| Compound | Symmetry | Case | Functional | Calculated smallest direct gap [eV] |
|---|---|---|---|---|
| SrSn3O4 | Cm | lattice parameters set to BaSn3O4 values | SCAN | 0.963 |
| brucite-type H2CdO2 | - | - | GW (G0W0 from PBE) | 3.928 |